First-principles data

crystal & space group & method & result \\
\hline
Ba2Pt3Zn6 & P-62m & DFT (r2SCAN) & PDOS(E$_{F}$) of barium 5d orbitals per eV per atom of Ba 0.51; PDOS(E$_{F}$) of platinum 5d orbitals per eV per atom of Pt 0.17; PDOS(E$_{F}$) of zinc 3d orbitals per eV per atom of Zn 0.006 \\
Hf$_{4}$GaN$_{2}$ & Cmcm & DFT (r2SCAN) & PDOS(E$_{F}$) of hafnium 5d orbitals per eV per atom of Hf 0.46; PDOS(E$_{F}$) of gallium 4s orbitals per eV per atom of Ga 0.008; PDOS(E$_{F}$) of gallium 4p orbitals per eV per atom of Ga 0.15; PDOS(E$_{F}$) of nitrogen 2p orbitals per eV per atom of N 0.060 \\
Sr$_{3}$Ir$_{4}$Al$_{4}$ & I$\bar{4}$3m & DFT (r2SCAN) & PDOS(E$_{F}$) of strontium 4d orbitals per eV per atom of Sr 0.33; PDOS(E$_{F}$) of iridium 5d orbitals per eV per atom of Ir 0.47; PDOS(E$_{F}$) of aluminum 3p orbitals per eV per atom of Al 0.37 \\
Ce2AmN3 & Immm & DFT (r2SCAN) & PDOS(E$_{F}$) of cerium 5d orbitals per eV per atom of Ce 0.17; PDOS(E$_{F}$) of cerium 4f orbitals per eV per atom of Ce 2.41; PDOS(E$_{F}$) of americium 6d orbitals per eV per atom of Am 0.16; PDOS(E$_{F}$) of americium 5f orbitals per eV per atom of Am 1.40; PDOS(E$_{F}$) of nitrogen 2p orbitals per eV per atom of N 0.065 \\
CaRh$_{6}$Zn$_{5}$ & Immm & DFT (r2SCAN) & PDOS(E$_{F}$) of calcium 3d orbitals per eV per atom of Ca 0.16; PDOS(E$_{F}$) of rhodium 4d orbitals per eV per atom of Rh 0.74; PDOS(E$_{F}$) of zinc 3d orbitals per eV per atom of Zn 0.021 \\
Sc2RhAg & P4/mmm & DFT (r2SCAN) & PDOS(E$_{F}$) of scandium 3d orbitals per eV per atom of Sc 0.69; PDOS(E$_{F}$) of rhodium 4d orbitals per eV per atom of Rh 0.53; PDOS(E$_{F}$) of silver 4d orbitals per eV per atom of Ag 0.073 \\
Y$_{4}$GePSe$_{2}$ & P2/m & DFT (r2SCAN) & PDOS(E$_{F}$) of yttrium 4d orbitals per eV per atom of Y 0.36; PDOS(E$_{F}$) of germanium 4s orbitals per eV per atom of Ge 0.002; PDOS(E$_{F}$) of germanium 4p orbitals per eV per atom of Ge 0.095; PDOS(E$_{F}$) of phosphorus 3p orbitals per eV per atom of P 0.050; PDOS(E$_{F}$) of selenium 4p orbitals per eV per atom of Se 0.051 \\
CuMnFeTe$_{4}$ & P4$_{1}$22 & DFT (r2SCAN) & PDOS(E$_{F}$) of copper 3d orbitals per eV per atom of Cu 0.19; PDOS(E$_{F}$) of manganese 3d orbitals per eV per atom of Mn 0.25; PDOS(E$_{F}$) of iron 3d orbitals per eV per atom of Fe 0.50; PDOS(E$_{F}$) of tellurium 5s orbitals per eV per atom of Te 0.013; PDOS(E$_{F}$) of tellurium 5p orbitals per eV per atom of Te 0.49 \\
SrMgAg4Sn2 & R-3m & DFT (r2SCAN) & PDOS(E$_{F}$) of strontium 4d orbitals per eV per atom of Sr 0.53; PDOS(E$_{F}$) of silver 4d orbitals per eV per atom of Ag 0.035; PDOS(E$_{F}$) of tin 5s orbitals per eV per atom of Sn 0.027; PDOS(E$_{F}$) of tin 5p orbitals per eV per atom of Sn 0.34 \\
Y$_{8}$SiTe$_{3}$S$_{3}$ & R$\bar{3}$m & r2SCAN+rVV10 & PDOS(E$_{F}$) of yttrium 4d orbitals per eV per atom of Y 0.63; PDOS(E$_{F}$) of silicon 3p orbitals per eV per atom of Si 0.078; PDOS(E$_{F}$) of tellurium 5s orbitals per eV per atom of Te 0.005; PDOS(E$_{F}$) of tellurium 5p orbitals per eV per atom of Te 0.082; PDOS(E$_{F}$) of sulfur 3p orbitals per eV per atom of S 0.046 \\
Ca$_{8}$Mg$_{2}$Ag & C2/m & DFT (r2SCAN) & PDOS(E$_{F}$) of calcium 3d orbitals per eV per atom of Ca 0.98; PDOS(E$_{F}$) of silver 4d orbitals per eV per atom of Ag 0.027 \\
Ba3InAlSn2 & Imm2 & DFT (r2SCAN) & PDOS(E$_{F}$) of barium 5d orbitals per eV per atom of Ba 0.49; PDOS(E$_{F}$) of indium 5s orbitals per eV per atom of In 0.041; PDOS(E$_{F}$) of indium 5p orbitals per eV per atom of In 0.26; PDOS(E$_{F}$) of aluminum 3p orbitals per eV per atom of Al 0.26; PDOS(E$_{F}$) of tin 5s orbitals per eV per atom of Sn 0.006; PDOS(E$_{F}$) of tin 5p orbitals per eV per atom of Sn 0.16 \\
Hf4BiSbAs2 & P-6m2 & DFT (r2SCAN) & PDOS(E$_{F}$) of hafnium 5d orbitals per eV per atom of Hf 0.43; PDOS(E$_{F}$) of bismuth 6s orbitals per eV per atom of Bi 0.006; PDOS(E$_{F}$) of bismuth 6p orbitals per eV per atom of Bi 0.035; PDOS(E$_{F}$) of antimony 5s orbitals per eV per atom of Sb 0.004; PDOS(E$_{F}$) of antimony 5p orbitals per eV per atom of Sb 0.031; PDOS(E$_{F}$) of arsenic 4s orbitals per eV per atom of As 0.001 \\
Sc2Cu2Zn3 & C2/m & DFT (r2SCAN) & PDOS(E$_{F}$) of scandium 3d orbitals per eV per atom of Sc 1.16; PDOS(E$_{F}$) of copper 3d orbitals per eV per atom of Cu 0.083; PDOS(E$_{F}$) of zinc 3d orbitals per eV per atom of Zn 0.011 \\
La$_{4}$InSnN & Cmcm & DFT (r2SCAN) & PDOS(E$_{F}$) of nitrogen 2p orbitals per eV per atom of N 0.021 \\
Ir$_{2}$AlB$_{2}$ & I4/mmm & DFT (r2SCAN) & PDOS(E$_{F}$) of iridium 5d orbitals per eV per atom of Ir 0.66; PDOS(E$_{F}$) of aluminum 3p orbitals per eV per atom of Al 0.24; PDOS(E$_{F}$) of boron 2p orbitals per eV per atom of B 0.13 \\
Sc$_{4}$SnBiTe$_{2}$ & P2/m & r2SCAN+rVV10 & PDOS(E$_{F}$) of tellurium 5p orbitals per eV per atom of Te 0.048 \\
Zr$_{5}$Ru$_{6}$Ga & Immm & DFT (r2SCAN) & PDOS(E$_{F}$) of zirconium 4d orbitals per eV per atom of Zr 0.15; PDOS(E$_{F}$) of ruthenium 4d orbitals per eV per atom of Ru 0.15; PDOS(E$_{F}$) of gallium 4s orbitals per eV per atom of Ga 0.032; PDOS(E$_{F}$) of gallium 4p orbitals per eV per atom of Ga 0.18 \\
SrBi$_{3}$ & C2/m & r2SCAN+rVV10 & PDOS(E$_{F}$) of strontium 4d orbitals per eV per atom of Sr 0.13; PDOS(E$_{F}$) of bismuth 6s orbitals per eV per atom of Bi 0.020; PDOS(E$_{F}$) of bismuth 6p orbitals per eV per atom of Bi 0.24 \\
β-magnesium silver antimonide & - & DFT (r2SCAN) & PDOS(E$_{F}$) of silver 4d orbitals per eV per atom of Ag 0.025; PDOS(E$_{F}$) of antimony 5s orbitals per eV per atom of Sb 0.011; PDOS(E$_{F}$) of antimony 5p orbitals per eV per atom of Sb 0.15 \\
Ta$_{3}$Sb$_{2}$S$_{6}$ & P6$_{3}$/mcm & DFT (r2SCAN) & PDOS(E$_{F}$) of tantalum 5d orbitals per eV per atom of Ta 0.76; PDOS(E$_{F}$) of antimony 5s orbitals per eV per atom of Sb 0.027; PDOS(E$_{F}$) of antimony 5p orbitals per eV per atom of Sb 0.21; PDOS(E$_{F}$) of sulfur 3p orbitals per eV per atom of S 0.097 \\
Ca$_{2}$Pt$_{5}$Ga$_{4}$ & Fmmm & DFT (r2SCAN) & PDOS(E$_{F}$) of calcium 3d orbitals per eV per atom of Ca 0.21; PDOS(E$_{F}$) of platinum 5d orbitals per eV per atom of Pt 0.17; PDOS(E$_{F}$) of gallium 4s orbitals per eV per atom of Ga 0.055; PDOS(E$_{F}$) of gallium 4p orbitals per eV per atom of Ga 0.29 \\
Mg$_{4}$PdPt & C2/m & DFT (r2SCAN) & PDOS(E$_{F}$) of palladium 4d orbitals per eV per atom of Pd 0.14; PDOS(E$_{F}$) of platinum 5d orbitals per eV per atom of Pt 0.21 \\
TiRh4Al5 & P4/mmm & DFT (r2SCAN) & PDOS(E$_{F}$) of titanium 3d orbitals per eV per atom of Ti 0.56; PDOS(E$_{F}$) of rhodium 4d orbitals per eV per atom of Rh 0.27; PDOS(E$_{F}$) of aluminum 3p orbitals per eV per atom of Al 0.12 \\